DFT results

We ran RPBE on ZnCd₃S₃Se [#38] (remark: doubtful: it includes the strain energy of another functional's geometry) and found that its Zn₄S₃Se–Cd₄S₃Se mixing energy (Amm2 endmembers as reference) is 6.659 meV/atom.

We ran r²SCANh on Zn₃CdS₃Se [#38] (remark: doubtful: it includes the strain energy of another functional's geometry) and found that its Zn₄S₃Se–Cd₄S₃Se mixing energy (Amm2 endmembers as reference) is 35.51 meV/atom.